First-principles data

* isolated Ta adatom on Pd(111) at an A step (square microfacet): transition-state theory on RPBE with PBEsol's prefactor (remark: the same calculation in r2SCAN+rVV10 missed its lab check on barriers; the adatom is metastable, as it's lower once it enters or rearranges the surface; the slab's magnetism may be an artefact; the prefactor is assumed, and may be tenfold off) rate per path of hopping on the terrace (25 °C) 4.8e+09 s⁻¹, rate per path of hopping on the terrace (100 °C) 1.8e+10 s⁻¹, rate per path of hopping on the terrace (250 °C) 7.8e+10 s⁻¹
* isolated Al adatom at the B-type step (triangular microfacet) on Ir(111): transition-state theory on PBEsol with r2SCAN+rVV10's prefactor (remark: the same calculation in r2SCAN+rVV10 missed its lab check on barriers) rate per path of hopping on the terrace (25 °C) 1.7e+08 s⁻¹, rate per path of hopping on the terrace (100 °C) 1.3e+09 s⁻¹, rate per path of hopping on the terrace (250 °C) 1.4e+10 s⁻¹, rate per path of hopping on the terrace (400 °C) 5e+10 s⁻¹